Simulation summary

CaIr2B2 [No. 70], (010) face, t_film = 4.6 Å; GGA-PBEsol; work function φ 4.4 eV
Y2Pt6P [R-3m], (0001) surface, 5.7 Å film; N12; work function φ 4.6 eV
Mg3Y4Bi [R-3m], (11-20) surface, 10.6 Å film; GGA-PBEsol; work function φ 3.7 eV
Nb4W3Mo2 [P-3m1], (10-10) surface, 11.7 Å film; GGA-PBEsol; work function φ 4.0 eV